Calculated properties

[PBEsol] Al2CoCu (P4/mmm, #123): net magnetic moment = 0.07 μB per atom
[LAK] AlGa6InN8 (Cm, #8), +1.5% uniaxial strain along [100]: calculated band gap = 2.19 eV
[PBE+U] Nb2Cr2SrO9 (Cmc21, #36): largest spin moment on one atom = 2.980 μB
[revPBE] AuNi2Sn (Fm-3m), on the lattice of PdNi2Sn: calculated band gap = 0.00 eV